Calculated properties

We ran BEEF-vdW on AlPt₂Lu (space group #225) and found that its density of electronic states g(E) within roughly 0.2 eV on either side of the Fermi level is 0.440 states/eV per atom and its mean Fermi speed is 8.112 10⁵ m/s.
When LaAg2Sn2 (space group I4/mmm) is calculated with PBEsol, the density of electronic states g(E) within roughly 0.2 eV on either side of the Fermi level is 0.267 states/eV per atom.
We ran LDA on Cu₃Nb (space group #225) and found that its density of electronic states g(E) within roughly 0.2 eV on either side of the Fermi level is 0.374 states/eV per atom and its mean Fermi speed is 4.073 10⁵ m/s.
We ran PBEsol on Pt₃ZrGe₂Si₂ (space group #6) and found that its density of electronic states g(E) within roughly 0.2 eV on either side of the Fermi level is 0.385 states/eV per atom.
We ran PBEsol on Ni₄Pt₂FeMn (space group #25) and found that its density of electronic states g(E) within roughly 0.2 eV on either side of the Fermi level is 0.857 states/eV per atom, its spin polarisation near the Fermi level is -17.96 % and its largest single-site spin moment (m_max) is 3.355 μB.
We ran HSE06 on L12 Pt3Ga (space group Pm-3m) and found that its density of electronic states g(E) within roughly 0.2 eV on either side of the Fermi level is 0.508 states/eV per atom and its mean Fermi speed is 4.841 10⁵ m/s.
We ran OFR2 on Hf₃SSe₂Te₃ (space group #156) (-1.6% equibiaxial strain in (0001)) and found that its density of electronic states g(E) within roughly 0.2 eV on either side of the Fermi level is 0.208 states/eV per atom.
We ran LDA on Mn2Fe3Al4 (space group P-3m1) (at 4 GPa) and found that its density of electronic states g(E) within roughly 0.2 eV on either side of the Fermi level is 0.929 states/eV per atom, its spin polarisation near the Fermi level is -18.69 % and its largest single-site spin moment (m_max) is 1.397 μB.
We ran r²SCAN on NiPt₂ (space group #12) and found that its density of electronic states g(E) within roughly 0.2 eV on either side of the Fermi level is 1.201 states/eV per atom, its spin polarisation near the Fermi level is -53.66 % and its largest single-site spin moment (m_max) is 0.977 μB.
When WN (space group F-43m) is calculated with PBEsol, the density of electronic states g(E) within roughly 0.2 eV on either side of the Fermi level is 0.921 states/eV per atom, the mean Fermi speed is 4.693 10⁵ m/s and the relative energy vs. the P63mc polymorph is 472.0 meV per atom.
When GePb₅C₂ (space group #6) is calculated with PBEsol (remark: doubtful: the k-mesh, or the interpolation on it, may be too coarse), the density of electronic states g(E) within roughly 0.2 eV on either side of the Fermi level is 0.407 states/eV per atom.
We ran r2SCAN-L on Al₄Ni₂MoTi (space group #25) and found that its density of electronic states g(E) within roughly 0.2 eV on either side of the Fermi level is 0.639 states/eV per atom.
We ran PBEsol on FePt3Cu2 (space group P4/mmm) and found that its density of electronic states g(E) within roughly 0.2 eV on either side of the Fermi level is 0.543 states/eV per atom, its spin polarisation near the Fermi level is -45.36 % and its largest single-site spin moment (m_max) is 3.191 μB.
We ran LDA on ZnNi₄Hf (space group #216) and found that its density of electronic states g(E) within roughly 0.2 eV on either side of the Fermi level is 0.684 states/eV per atom.
We ran HSE06 on Fe₂CaSi₂ (space group #139) (-3% axial strain in the [001] direction) and found that its density of electronic states g(E) within roughly 0.2 eV on either side of the Fermi level is 0.401 states/eV per atom, its spin polarisation near the Fermi level is -26.96 % and its largest single-site spin moment (m_max) is 2.970 μB.
When ZrTiN2 (space group C2/m) (-1.5% uniaxial strain along [100]) is calculated with PBEsol, the density of electronic states g(E) within roughly 0.2 eV on either side of the Fermi level is 0.389 states/eV per atom, the E_strain is 2.748 meV per atom and the uniaxial stress (+ tensile, − compressive) is -5.486 GPa.
We ran optB86b-vdW on Co₅Ta₄ (space group #139) and found that its density of electronic states g(E) within roughly 0.2 eV on either side of the Fermi level is 1.034 states/eV per atom.
When InAu₂RhLa₄ (space group #166) is calculated with PBEsol, the density of electronic states g(E) within roughly 0.2 eV on either side of the Fermi level is 0.729 states/eV per atom.
We ran LDA on hcp Hf and found that its density of electronic states g(E) within roughly 0.2 eV on either side of the Fermi level is 0.842 states/eV per atom and its mean Fermi speed is 3.390 10⁵ m/s.
We ran v2-sregTM on AlTi₅ (space group #65) (remark: doubtful: the average over energy may be far from the value at the Fermi level itself, and can even change the other way) and found that its density of electronic states g(E) within roughly 0.2 eV on either side of the Fermi level is 1.252 states/eV per atom.
We ran PBEsol on Nb5Pd2 (space group I4/mmm) and found that its density of electronic states g(E) within roughly 0.2 eV on either side of the Fermi level is 0.894 states/eV per atom.
When ZrZn2Ga (space group P63/mmc) is calculated with r²SCAN, the density of electronic states g(E) within roughly 0.2 eV on either side of the Fermi level is 0.603 states/eV per atom.
When Au4Ni (space group I4/mmm) is calculated with MS0, the density of electronic states g(E) within roughly 0.2 eV on either side of the Fermi level is 0.603 states/eV per atom.
We ran HSE06 on CoB (space group #141) (under biaxial strain of +1% in the (001) plane, other dimensions fixed) and found that its density of electronic states g(E) within roughly 0.2 eV on either side of the Fermi level is 0.262 states/eV per atom, its E_strain is 3.404 meV per atom and its average in-plane normal stress (+ tensile, − compressive) is 7.096 GPa.
We ran PBEsol on SmTeF (space group P4/nmm) and found that its density of electronic states g(E) within roughly 0.2 eV on either side of the Fermi level is 3.511 states/eV per atom, its spin polarisation near the Fermi level is 86.88 % and its largest single-site spin moment (m_max) is 5.303 μB.
When WGe₂ (space group #139) (+2.4% equibiaxial strain in (110)) is calculated with PBEsol, the density of electronic states g(E) within roughly 0.2 eV on either side of the Fermi level is 0.327 states/eV per atom, the mean Fermi speed is 4.672 10⁵ m/s, the E_strain is 23.26 meV per atom and the average in-plane normal stress (+ tensile, − compressive) is 9.858 GPa.
We ran PBEsol on Y₃C (space group #166) and found that its density of electronic states g(E) within roughly 0.2 eV on either side of the Fermi level is 1.068 states/eV per atom and its mean Fermi speed is 1.940 10⁵ m/s.
When Sn₂MgPb₂S₅ (space group #166) is calculated with LDA, the density of electronic states g(E) within roughly 0.2 eV on either side of the Fermi level is 0.025 states/eV per atom.
We ran r²SCAN on FeMn₅ (space group #38) and found that its density of electronic states g(E) within roughly 0.2 eV on either side of the Fermi level is 1.192 states/eV per atom.
When InBiS2 (space group C2/c) is calculated with r²SCAN, the density of electronic states g(E) within roughly 0.2 eV on either side of the Fermi level is 0.149 states/eV per atom.
When Cu₅Pt₃ (space group #65) is calculated with PBEsol, the density of electronic states g(E) within roughly 0.2 eV on either side of the Fermi level is 0.587 states/eV per atom, the VRH shear modulus G is 65.41 GPa, the VRH-averaged elastic modulus E is 178.0 GPa, the isotropic Poisson ratio (VRH) is 0.361, the longitudinal sound velocity v_l (polycrystalline) is 4.533 km/s and the polycrystalline transverse sound velocity is 2.116 km/s.
When Sn₂Co₄Y₂La (space group #12) is calculated with r²SCAN, the density of electronic states g(E) within roughly 0.2 eV on either side of the Fermi level is 0.652 states/eV per atom, the spin polarisation near the Fermi level is -51.38 % and the largest single-site spin moment (m_max) is 1.470 μB.